Calculated properties

## CoNiCd2 in P4/mmm
HSE06 results
V/N: 14.7 A^3/atom

## ZnCdInPN4 in Pc, monoclinic
WC results
remark: doubtful: it includes the strain energy of another functional's geometry
E_form: -0.40 eV/atom

## Ga2InNSbAs in Cm
HSEsol+SOC results
V/N: 21.0 A^3/atom

## Pt3GeSi2 in C222, orthorhombic
LDA results
average DOS within approximately ±0.2 eV of the Fermi level: 0.404 states/eV per atom